* TiGa2 intermetallic [Cmmm]: AM05 DOS within ~0.2 eV of EF 0.399 states/eV per atom
* vanadium nickel germanide VNi7Ge2 [I4/mmm], at 2 GPa: AM05 DOS within ~0.2 eV of EF 0.421 states/eV per atom
* Ge2HgS2Te [P-3m1], at 4.5 GPa: PBEsol DOS within ~0.2 eV of EF 0.193 states/eV per atom
* Sr2IrPt3In4 [P-4m2]: vdW-DF-C09 DOS within ~0.2 eV of EF 0.447 states/eV per atom
* Fe4CoSn2 intermetallic [R-3m], at 12 GPa: PBEsol DOS within ~0.2 eV of EF 0.570 states/eV per atom, spin polarisation near the Fermi level 3.01 %, maximum spin magnetic moment on a single atom 2.309 μB
* NiVGe [I4/mmm]: r2SCAN DOS within ~0.2 eV of EF 0.952 states/eV per atom
* Ag [Im-3m]: HSE06 DOS within ~0.2 eV of EF 0.242 states/eV per atom, mean Fermi velocity ⟨vF⟩ 16.17 10⁵ m/s
* Au2InSn intermetallic [P4/mmm], on the lattice of Au2AgSn: HSE12s DOS within ~0.2 eV of EF 0.304 states/eV per atom
* Zr3S3Se2Te [P3m1], -0.8% biaxial strain in the (0001) plane: TM DOS within ~0.2 eV of EF 0.197 states/eV per atom
* Rh8Ni intermetallic [I4/mmm]: r2SCAN DOS within ~0.2 eV of EF 1.470 states/eV per atom
* Ti7Mn2 [C2/m], +1.6% biaxial strain in the (001) plane, other dimensions held: OFR2 DOS within ~0.2 eV of EF 0.983 states/eV per atom, strain energy per atom 7.604 meV/atom, average in-plane stress (tensile positive) 5.046 GPa
* Li2RhGa [F-43m], +2.4% biaxial strain in the (001) plane, other dimensions held: N12 DOS within ~0.2 eV of EF 0.351 states/eV per atom, mean Fermi velocity ⟨vF⟩ 7.421 10⁵ m/s, strain energy per atom 7.906 meV/atom, average in-plane stress (tensile positive) 4.241 GPa
* hafnium molybdenum tungsten silicide HfMoW2Si4 [Pmmm]: r2SCAN DOS within ~0.2 eV of EF 0.543 states/eV per atom
* Sc3Ir2Mg3 intermetallic [P-62m]: PBEsol DOS within ~0.2 eV of EF 0.694 states/eV per atom, GH 33.28 GPa, Young's modulus (Voigt–Reuss–Hill average) 89.05 GPa, c11 133.8 GPa, c12 77.35 GPa, c13 68.47 GPa
* Ni2CuGa [P4/mmm]: HSE06 DOS within ~0.2 eV of EF 0.183 states/eV per atom
* CoPd2Ge4 [C2/m]: PBEsol DOS within ~0.2 eV of EF 0.380 states/eV per atom